Calculated properties

[MACE-MPA-0 (machine-learned potential)] Lu2InGaO6 (P-3m1) (remark: without LO-TO splitting): highest optical phonon frequency at Γ = 627 cm^-1
[DFT-PBEsol] K2TaNbO6 (#99) (remark: without LO-TO splitting): highest optical phonon frequency at Γ = 868 cm^-1